DFT results

At the SevenNet-0 (machine-learned potential) level, CoHf₂Si₂ in C2/m (+3% biaxial strain in the (001) plane) shows an energy relative to the unstrained cell of 19.39 meV/atom and a mean in-plane stress, positive in tension of 6.340 GPa.
According to GGA-PBEsol, BiIn₂Cu in R3m (+1.2% biaxial strain in the (0001) plane) (remark: doubtful) has an energy relative to the unstrained cell of 1.815 meV/atom.
At the PET-OMat-S (machine-learned potential) level, Cu2Sb-type MnAlGe in P4/nmm (+0.5% uniaxial strain along [100]) shows an energy relative to the unstrained cell of 0.123 meV/atom and a uniaxial stress, positive in tension of 0.533 GPa.
According to CHGNet 0.3.0 (machine-learned potential), Ti₂TaHfO₈ in C2/m (+4.5% biaxial strain in the (001) plane, other dimensions held) has an energy relative to the unstrained cell of 63.20 meV/atom and a mean in-plane stress, positive in tension of 18.22 GPa.
According to GGA-PBEsol, Sn₈AuNi in C222 (-3% biaxial strain in the (001) plane) (remark: doubtful) has an energy relative to the unstrained cell of 21.23 meV/atom.
At the GGA-PBEsol level, SnPb₃Se₃Te in Amm2 (-2% biaxial strain in the (001) plane) shows an energy relative to the unstrained cell of 7.691 meV/atom and a mean in-plane stress, positive in tension of -2.168 GPa.
At the CHGNet 0.3.0 (machine-learned potential) level, V₅Ge₃ in P6₃/mcm (-3% biaxial strain in the (0001) plane) shows an energy relative to the unstrained cell of 15.47 meV/atom and a mean in-plane stress, positive in tension of -6.572 GPa.
At the PET-OMat-S (machine-learned potential) level, hexagonal tungsten(VI) oxide in P6/mmm (+1% biaxial strain in the (11-20) plane) shows an energy relative to the unstrained cell of 4.312 meV/atom and a mean in-plane stress, positive in tension of 4.378 GPa.
According to r²SCAN, D024 TiPt3 in P63/mmc (-1% biaxial strain in the (0001) plane) has an energy relative to the unstrained cell of 4.923 meV/atom and a mean in-plane stress, positive in tension of -4.949 GPa.
At the r²SCAN level, cesium hexafluorobromate in R3̄m (+1.5% uniaxial strain along [0001]) shows an energy relative to the unstrained cell of -0.044 meV/atom and a uniaxial stress, positive in tension of 0.234 GPa.
According to vdW-DF, InCuBa₂O₃S in P4/nmm (+4.5% shear strain between [110] and [001]) (remark: doubtful: the cells may differ in a second way, such as a distortion that only some of them made, so their differences needn't come from the stated change) has an energy relative to the unstrained cell of 4.913 meV/atom.
At the EAM (force field) level, NiPtCoFe in P2/m (-1% biaxial strain in the (100) plane) shows an energy relative to the unstrained cell of 2.587 meV/atom and a mean in-plane stress, positive in tension of -3.692 GPa.